DFT results

Al4Fe3Ni (P4/mmm), (1 0 4) surface plane
functional: DFT (r2SCAN)
γ_surf: 1.61 J/m2